When N_i at the (011) twin boundary in MnP-type NiSi (most stable interstitial site that displaces no host atom, one solute atom per 0.66 nm²) is calculated with DFT (r2SCAN) (remark: not checked against measurements), the solute segregation energy from a bulk interstitial position in NiSi (negative for binding) is -0.25 eV.